compound & space group & case & method & remark & result \\
\hline
SiO2/Si(001) stack (structure 3) & - & Si atom (bonded to 1 H at 1.49 Å and 3 Si at 2.27 to 2.36 Å; bonded to the added H; 2.0 Å into the Si from the interface) at a Si vacancy with added 2 H (charge +2; 2.9 Å into the Si from the interface) in a stack & HSE06 ΔSCF & atoms' shifts narrowly missed their lab check; one small model of the interface; atoms move off their sites; the frozen core made Si's shifts 12% too large in test molecules & Si 2p BE shift (zero at the mean line inside defect-free Si) 0.05 eV \\
nitrided SiO2 on Si0.75Ge0.25(110) coherently strained to Si & - & Si atom (bonded to 2 Si at 2.35 to 2.37 Å and 1 Ge at 2.42 Å; 0.0 Å from the defect's centre; 0.6 Å into the Si0.75Ge0.25 from the interface) at a Si dangling bond (backed by two Si and one Ge) (charge -1; 0.6 Å into the Si0.75Ge0.25 from the interface) in a stack & r2SCAN ΔSCF on HSE06 geometries & atoms' shifts narrowly missed their lab check; one small model of the interface; the frozen core made Si's shifts 12% too large in test molecules & Si 2p XPS chemical shift relative to the average binding energy inside defect-free Si0.75Ge0.25 -1.37 eV \\
BN & F-43m, cubic & silicon–vacancy complex (Si_B–V_B), charge -2, atom: Si with 4 N at 1.61 to 1.74 Å, part of the defect & r2SCAN ΔSCF & such values missed their lab check; the frozen core may make Si's shifts 10 to 20% too large & Si 2p core-level shift with respect to Si_B in the +1 charge state -2.41 eV; initial-state contribution to the Si 2p core-level shift relative to substitutional Si on the B site in charge state +1 -2.40 eV; final-state relaxation contribution to the Si 2p BE shift (reference: Si on the B sublattice at charge +1) -0.01 eV \\
pseudomorphic Si0.5Ge0.5 on Si(001) & - & Si atom (bonded to 2 Si at 2.35 to 2.59 Å and 2 Ge at 2.38 to 2.49 Å; 2.1 Å from the defect's centre; 3.5 Å into the Si0.5Ge0.5 from the interface) at a Ge vacancy (charge -2; 2.1 Å into the Si0.5Ge0.5 from the interface) in a stack & HSE06 ΔSCF & atoms' shifts narrowly missed their lab check; one small model of the interface; the frozen core made Si's shifts 12% too large in test molecules & Si 2p XPS chemical shift relative to the average binding energy inside defect-free Si0.5Ge0.5 -0.68 eV \\
ZrO2 on SiO2 (both amorphous) & - & Si atom (bonded to 3 O at 1.66 to 1.70 Å and 1 Zr at 2.88 Å; 1.4 Å from the defect's centre; 0.9 Å into the amorphous SiO2 from the interface) at an O vacancy (charge 0; 0.3 Å into the amorphous ZrO2 from the interface) in a stack & HSE06 ΔSCF & atoms' shifts narrowly missed their lab check; one small model of the interface; the frozen core made Si's shifts 12% too large in test molecules & E_B(Si 2p, with defect) − E_B(Si 2p, same atom without defect) -1.40 eV \\
Si4O5N2/Si(001) interface & - & Si atom (bonded to 1 N at 1.74 Å and 3 Si at 2.34 to 2.51 Å; bonded to the added N; 1.1 Å into the Si from the interface) at an O vacancy with added NH (charge 0; 0.2 Å into the amorphous Si4O5N2 from the interface) in a stack & PBEsol ΔSCF on HSE06 geometries & atoms' shifts narrowly missed their lab check; one small model of the interface; the frozen core made Si's shifts 12% too large in test molecules & Si 2p BE shift (zero at the mean line inside defect-free Si) 0.54 eV; initial-state (IS) core-level shift ΔE_IS of Si 2p, with the mean binding energy inside the defect-free silicon taken as zero 0.31 eV; Si 2p XPS shift, screening part (ref. average peak position inside defect-free silicon) 0.23 eV \\
4H-SiC & - & carbon-site aluminum (Al_C), 4H polytype, charge -1, on the C site with 4 Si at 1.89 Å, atom: Si with 3 C at 1.89 Å and 1 Al at 2.18 Å, 2.2 Å from the defect & r2SCAN ΔSCF & such values missed their lab check; metastable, as the same atoms form a lower defect; the frozen core may make Si's shifts 10 to 20% too large & Si 2p BE shift referenced to the same crystallographic site in the pristine host -1.76 eV; Si 2p core-level binding energy shift relative to the average over Si sites in the perfect crystal -1.75 eV; Si 2p initial-state CLS vs. the equivalent site in defect-free bulk -1.51 eV; ΔE_B(Si 2p) due to final-state effects (vs. the same site in the pristine host) -0.25 eV \\
(001)-oriented monoclinic HfO2 on amorphous SiO2 & - & Si atom (bonded to 4 O at 1.59 to 1.67 Å; 2.3 Å from the defect's centre; 0.9 Å into the amorphous SiO2 from the interface) at interstitial H (charge +1; 1.7 Å into the amorphous SiO2 from the interface) in a stack & r2SCAN ΔSCF on HSE06 geometries & atoms' shifts narrowly missed their lab check; one small model of the interface; the frozen core made Si's shifts 12% too large in test molecules & E_B(Si 2p, with defect) − E_B(Si 2p, same atom without defect) 1.15 eV \\